Simulation summary

Formula, Case, Functional, Remark, Relative energy of the upright or heaped isomer with respect to the flat-lying isomer [eV]
Sb_2 on clean rutile TiO₂(110), unreacted adsorbed state, PBEsol, the same calculation in r2SCAN+rVV10 missed its lab check; depends on the slab's thickness, 0.54